{"compound": "trigonal MgZn₂P₂", "space_group": "P3̄m1, No. 164", "method": "GGA-PBEsol", "mean electron mass [electron masses]": 0.21}
{"compound": "orthorhombic SiSe", "space_group": "Cmc2₁, No. 36", "system": "nanosheet, 3 ML", "method": "LDA", "mean electron mass [electron masses]": 0.37}
{"compound": "trigonal YTlGeBr₆", "space_group": "P312, No. 149", "method": "LDA", "mean electron mass [electron masses]": 1.91}
{"compound": "rhombohedral CsClF₆", "space_group": "R3̄, No. 148", "method": "r²SCAN", "remark": "doubtful", "mean electron mass [electron masses]": 3.13}
{"compound": "trigonal MgI₂", "space_group": "P3m1, No. 156", "system": "nanosheet, 2 ML", "method": "optB86b-vdW", "mean electron mass [electron masses]": 0.40}
{"compound": "rhombohedral LaTlSeTe", "space_group": "R3m, No. 160", "method": "LDA", "mean electron mass [electron masses]": 1.15}
{"compound": "CaZnS2", "space_group": "Pmmn", "method": "WC", "mean electron mass [electron masses]": 0.46}
{"compound": "monoclinic Ca₂LaTaO₆", "space_group": "C2/m, No. 12", "method": "r²SCAN", "mean electron mass [electron masses]": 0.81}
{"compound": "MgCdZn4S6", "space_group": "Cm", "method": "PBEsol+D3", "mean electron mass [electron masses]": 0.18}
{"compound": "trigonal SrMnTeO₆", "space_group": "P312, No. 149", "method": "BEEF-vdW", "mean electron mass [electron masses]": 1.14}
{"compound": "monoclinic ZrSe₂Cl₂", "space_group": "C2/m, No. 12", "method": "rev-vdW-DF2", "mean electron mass [electron masses]": 0.40}
{"compound": "monoclinic Na₂LaYTe₂S₂", "space_group": "P2/m, No. 10", "method": "vdW-DF2", "remark": "doubtful", "mean electron mass [electron masses]": 0.60}